Calculated properties

oxygen vacancy near the interface between Al2O3 and As-terminated In0.5Ga0.5As(001), 5.2 Å into the amorphous Al2O3 from interface 2, the lower As-terminated (001) face of In0.5Ga0.5As against Al2O3, at a site bonded to 3 Al by TASK (remark: one site in one model; shallow levels aren't counted) → thermodynamically stable charge state for all Fermi levels in the In0.5Ga0.5As gap 0.00 e